DFT results

formula & space group & functional & density of states within about 0.4 eV of the Fermi energy [states/eV per atom] \\
\hline
monoclinic Zn2GaMg & C2/m & optB88-vdW & 0.323 \\